α-cristobalite SiO₂(101) surface with 4.9 single silanol groups per nm², gain peak (mostly the scissor of CH2 bonded to C and Si) in the infrared difference spectrum (after less before, reacting groups only, field normal to the surface, 20 cm-1 line width) of the step O-H* + Si(nPr)(OMe)3 → O-Si(nPr)(OMe)2* + MeOH, 1.6 nm² cell; r2SCAN+rVV10 (remark: not checked against measurements; the product may have lower forms); height-matched single-line IR intensity gained per simulation cell: 5.3 km/mol
clean Si(111)-2×2 with adatoms, gain peak (mostly the scissor of BH2 bonded to Si) in the infrared difference spectrum (after less before, reacting groups only, field normal to the surface, 20 cm-1 line width) of the step BH3(g) → BH2* + H* (at an adatom and the nearest rest atom (bare Si and bare Si)), 1.5 nm² cell; r2SCAN+rVV10 (remark: not checked against measurements; this method's intensities are noisy on Si and Ge, and weak ones by twofold or more; the product may have lower forms); height-matched single-line IR intensity gained per simulation cell: 6.0 km/mol